First-principles data

crystal & symmetry & case & theory & remark & result & lab value \\
\hline
CdCePd & No. 189 & - & HSE & - & DOS within ~0.2 eV of E$_{F}$ 0.543 states/eV per atom; spin polarization near E$_{F}$ -3.62 %; maximum atom-resolved spin moment 1.006 Bohr magnetons & - \\
Mo$_{2}$S$_{6}$Ta & No. 8 & - & r2SCAN+D3(BJ) & - & DOS within ~0.2 eV of E$_{F}$ 0.275 states/eV per atom & - \\
rock-salt neptunium monosulfide & - & - & GGA-PBEsol & - & DOS within ~0.2 eV of E$_{F}$ 3.026 states/eV per atom; average electron speed at the Fermi level 1.138 10⁵ m/s; spin polarization near E$_{F}$ 78.59 %; maximum atom-resolved spin moment 3.281 Bohr magnetons & ordered moment 0.9 μB (for Np, 4.2 K) \\
PdAl4Si & I41/amd & (110) surface, 8.4 Å film & DFT-LDA & - & DOS within ~0.2 eV of E$_{F}$ 0.368 states/eV per atom & - \\
MnCo4Al5 & P4/mmm & (110) surface, 8.0 Å film & GGA-PBEsol & - & DOS within ~0.2 eV of E$_{F}$ 0.677 states/eV per atom; spin polarization near E$_{F}$ -5.53 %; maximum atom-resolved spin moment 2.825 Bohr magnetons & - \\
Hf3Pt2NiAl3 & P-62m & (10-10) surface, 6.1 Å film & optPBE-vdW & doubtful & DOS within ~0.2 eV of E$_{F}$ 0.875 states/eV per atom & - \\
(1 1 0)-oriented CrN$_{5}$Nb$_{2}$Ta$_{2}$ surface & No. 107 & 8.6 Å thick film & r2SCAN+rVV10 & not the ground state & DOS within ~0.2 eV of E$_{F}$ 0.271 states/eV per atom; spin polarization near E$_{F}$ 4.97 %; maximum atom-resolved spin moment 3.069 Bohr magnetons & - \\
Co3In2O8 & C2/m & (110) surface, 9.9 Å film & GGA-PBEsol & - & DOS within ~0.2 eV of E$_{F}$ 0.546 states/eV per atom; spin polarization near E$_{F}$ -69.72 %; maximum atom-resolved spin moment 1.633 Bohr magnetons & - \\
Pt3Zn2 & R-3m & (10-11) surface, 9.7 Å film & DFT-LDA & - & DOS within ~0.2 eV of E$_{F}$ 0.586 states/eV per atom & - \\
(1 0 0)-oriented CoPd$_{2}$ surface & No. 12 & 9.7 Å thick film & r²SCAN & - & DOS within ~0.2 eV of E$_{F}$ 0.796 states/eV per atom; spin polarization near E$_{F}$ -67.45 %; maximum atom-resolved spin moment 2.272 Bohr magnetons & - \\
(10$\bar{1}$0)-oriented AuScSn surface & No. 186 & 7.8 Å thick film & r2SCAN+D3(BJ)-ATM & - & DOS within ~0.2 eV of E$_{F}$ 0.545 states/eV per atom & - \\
C$_{2}$MoN$_{2}$Zr$_{3}$ & No. 8 & - & r2SCAN-L & - & DOS within ~0.2 eV of E$_{F}$ 0.416 states/eV per atom & - \\